Simulation summary

We ran ωB97M-V//ωB97X-D3(BJ) on gaseous Ni(dmamp)2⁻ (anion of: bis(1-dimethylamino-2-methyl-2-propoxo)nickel) and found that its ground-state spin multiplicity (2S + 1) is 2.
When an In atom (neighbours O at 2.05, 2.05, 2.08 and 2.25 Å; nearest metal Ga at 3.03 Å; 1.97 Å from the defect) with the most spin in its sphere at an O vacancy (charge +1; the missing O was bonded to 3 In; nearest metals In at 2.0 Å, In at 2.0 Å, In at 2.4 Å, Ga at 3.2 Å and In at 3.5 Å) in amorphous In-Ga oxide (In:Ga = 1:1) is calculated with HSE06 on r²SCAN geometries (remark: not checked against measurements; a learned potential made the glass; this method's Ga and In couplings were 30 to 70% too small in two measured radicals; the isotropic part lacks core polarization; this form is never the stable one in HSE06), the ¹¹⁵In isotropic hyperfine coupling constant is 2042 MHz, the ¹¹⁵In hyperfine coupling tensor principal component (smallest in magnitude) is 1980 MHz, the principal hyperfine parameter Aii of ¹¹⁵In (second largest in magnitude) is 1985 MHz and the largest-magnitude principal value of the ¹¹⁵In hyperfine tensor is 2159 MHz.
When Cl incorporated on the As sublattice in AlAs (aluminum arsenide) (charge state +2, free-carrier scattering neglected, defect concentration 1 × 10²⁰ cm⁻³) is calculated with r²SCAN + T-matrix and Boltzmann transport (remark: this method missed its lab check on dopants that give free carriers; rough, as an atom is too loosely held to be harmonic), the average phonon-defect relaxation rate 1/τ at 0.5 THz, mass mismatch only is 0.0043 ns⁻¹, the average phonon-defect relaxation rate 1/τ at 1 THz, mass mismatch only is 0.072 ns⁻¹, the average phonon-defect relaxation rate 1/τ at 1.5 THz, mass mismatch only is 0.40 ns⁻¹, the average phonon-defect relaxation rate 1/τ at 2 THz, mass mismatch only is 1.5 ns⁻¹, the average phonon-defect relaxation rate 1/τ at 3 THz, mass mismatch only is 13 ns⁻¹ and the average phonon-defect relaxation rate 1/τ at 4 THz, mass mismatch only is 34 ns⁻¹.
When the Cd + Ir system (two neutral atoms in free space) (spin treatment: unrestricted, state: lowest found) is calculated with scalar-relativistic r²SCAN, the ⟨S²⟩ at 0.9 Å is 0.76, the ⟨S²⟩ at 1 Å is 0.76, the ⟨S²⟩ at 1.1 Å is 1.43, the ⟨S²⟩ at 1.2 Å is 1.29, the ⟨S²⟩ at 1.3 Å is 0.83 and the ⟨S²⟩ at 1.4 Å is 0.76.
We ran PBE0-D3(BJ)//ωB97X-D3(BJ) on the reactant complex of the gas-phase reaction WCl5 + cyclo[OSiH2OSiH2] → W(OSiH2OSiH2Cl)Cl4 (doublet; second reactant: a molecular model of a siloxane ring of two Si; surface modeled: silica) (remark: not checked against measurements; strong spin-orbit coupling is left out) and found that its enthalpy minus the summed enthalpies of the isolated reactants, all at 298 K is -94.8 kJ mol⁻¹.
We ran r²SCAN+rVV10//rev-vdW-DF2 on the surface step Ni(CH2CCH2)(ads) → Ni(ads) + CH2CCH2(ads) on NiSi2(111) with Si termination (remark: the same calculation in rev-vdW-DF2 missed its lab check; the saddle has no imaginary mode on a rigid slab) and found that its activation energy from the adsorbed reactant is 0.31 eV.
We ran r²SCAN+rVV10 on SiMe4 adsorbed on hydroxylated α-Al2O3(0001), with 15.3 bridging OH per nm² (not dissociated, surface concentration 0.73E14 cm-2) and found that its E_def(surface) is 0.02 eV, its E_def(adsorbate) is 0.01 eV, its adsorbate-surface interaction energy relative to the deformed fragments is -0.47 eV and its non-local van der Waals contribution to the adsorption energy is -0.29 eV.
When Hf incorporated on the Si sublattice adjacent to C incorporated on the Si sublattice in beta-silicon nitride [#176] (net charge 0, C1 with pseudo-Cs symmetry) is calculated with PBEsol at r²SCAN's lattice, the minimum C-N bond distance at the defect site is 1.350 Å.
We ran B3LYP-D4/C-PCM with no outer waters on the aqueous species Ga(CHO2)(H2O)5²⁺ (octahedral, singlet, ligand bound by 1 carboxyl O; ligand, in any protonation state: formate) and found that its r(O–H) for the most positive H is 0.974 Å, its zero-point energy (ZPE) is 394.1 kJ mol⁻¹ and its gallium coordination number (CN) is 6.
When Pt incorporated on the Ge sublattice in zinc-blende Ge0.5Si0.5 (ordered approximant, zero net defect charge) is calculated with r2SCAN (remark: rough, as its electronic state depends on the k-points), the platinum–silicon distance for the 3 closest silicon neighbors is 2.33 Å and the distance between Pt and its 4th closest Si neighbour is 2.34 Å.
We ran PBEsol on the band of the Si-H stretch of SiH bonded to Ge and two Si (one mode per cell) at the reacting site after the step Si2H6(g) → Si2H5* + H* (at the two atoms of one dimer (bare Si and bare Ge)) on bare Si(001)-2×1 (2.4 nm² per periodic cell) (remark: not checked against measurements; the product may have lower forms; rough, from few k-points) and found that its infrared intensity per cell, sum of the two in-plane polarizations is 9.9 km/mol.
We ran r2SCAN on an excess Mg atom in non-crystalline Ta2O5 (total charge +2, sample mean over the set of cells) (remark: not checked against measurements; a learned potential made the glass) and found that its migration barrier over 10 Å from the lowest-energy site is 1.73 eV.
We ran r²SCAN+rVV10 on Y adatom on freestanding h-BN monolayer with one B vacancy and 3 O substituents on its rim (remark: not checked against measurements) and found that its out-of-plane migration barrier through the layer from the landing site is 2.33 eV.
We ran HSE06 on r²SCAN+rVV10 geometries on yttrium replacing hafnium paired with a vacancy of oxygen at the 180-degree domain wall on (100) in polar orthorhombic (Pca21) HfO2 (with the tetragonal pattern reversed and the polar layers in register, charge +1, defect at (0, 0, 0) and (0.25, -0.25, -0.25) of the non-polar parent's cell, 3-fold O site, one defect per 51 Å² of wall) (remark: not checked against measurements; the defect changes its form as the wall passes; a layer can be half reversed, so the wall's places are only nominal; the wall slides freely from some places; the wall is held partway through a step, so it depends on the defects' spacing; uncorrected for its images' field, which can attract the wall) and found that its defect–domain-wall binding energy (positive = attractive) is 1.052 eV.
We ran ωB97M-V/C-PCM//B3LYP-D4 on aqueous Ge–Ge bond scission in the Ge model cluster GeH(OH)2–GeH3 by HF (3 additional explicit water molecules, 1 M etchant, associative mechanism) (remark: this method missed its lab check) and found that its relative Gibbs energy of the pre-reactive complex (25 °C, separated reactants as zero) is 17.6 kJ mol⁻¹, its ΔG for forming the first intermediate, an adduct, from the separate reactants at 25 °C is 58.8 kJ mol⁻¹, its Gibbs free energy of TS2 (Ge–Ge bond cleavage) relative to the separated reactants at 25 °C is 147.7 kJ mol⁻¹, its ΔG of the second intermediate vs. separated reactants (bond broken, new group bound to the center, 25 °C) is 141.9 kJ mol⁻¹ and its Gibbs free energy change from the separated reactants to the product complex at 25 °C is -0.4 kJ mol⁻¹.
When C on Si's site next to C on Si's site in 4H-SiC [P63mc] (4H polytype, charge +2, C1 symmetry, local vibrational mode: the 3rd highest of 4 found about its light atoms) is calculated with r2SCAN (remark: the structure may be metastable in r2SCAN; the structure changed as it relaxed; further local modes may be missing; may lie within the host's longitudinal optical band), the share of the mode's kinetic energy (on the defect's C with the longer distance to its nearest C) is 0.52, the highest proportion of the mode's vibrational kinetic energy localised on any one of the 3 C neighbours 1.53 Å from the C of the defect is 0.14, the mode kinetic energy fraction on the 2nd largest contributor of the 3 C neighbors 1.53 Å from the defect's C is 0.09, the fraction of the mode's kinetic energy on one C atom 1.53 Å from the defect C (3rd largest among 3 such atoms) is 0.09 and the angle of the motion from the c axis (for the defect's C with the longer distance to its nearest C) is 19 degrees.